Computed values

When FrSnBr3 (Pm-3m) is calculated with rev-vdW-DF2, the calculated largest spacing between adjacent energy levels near the Fermi level is 0.581 eV and the calculated energy separation between the highest filled and lowest empty states is 0.581 eV.
We ran DFT-HSE06 on a neutral Ca vacancy in CaSnBr4 (C2/m, #12) (36-atom cell) and found that its calculated largest spacing between adjacent energy levels near the Fermi level is 1.759 eV and its calculated energy separation between the highest filled and lowest empty states is 1.064 eV.
We ran DFT-r2SCAN on SrCuTeF (P4/nmm, #129) and found that its calculated largest spacing between adjacent energy levels near the Fermi level is 1.844 eV and its calculated energy separation between the highest filled and lowest empty states is 1.844 eV.
When neutral He at an interstitial site in Ti3Ni4As4 (I-42m, #121) (33-atom cell) is calculated with HISS, the calculated largest spacing between adjacent energy levels near the Fermi level is 1.132 eV and the calculated energy separation between the highest filled and lowest empty states is 1.132 eV.